* Cs<sub>3</sub>K<sub>2</sub>O<sub>18</sub>Ti<sub>8</sub> [Pm, no. 6]: r²SCAN theoretical density 4.00 g/cm3, formation energy with respect to competing phases 41 meV atom⁻¹, cohesive energy per atom 5.97 eV atom⁻¹, electronic DOS g(E<sub>F</sub>) 0.09 per eV per atom
* (051) Co<sub>3</sub>GaSb<sub>2</sub>Ta<sub>3</sub> surface [Imm2, no. 44], no spin: r²SCAN surface energy 1.8 J/m^2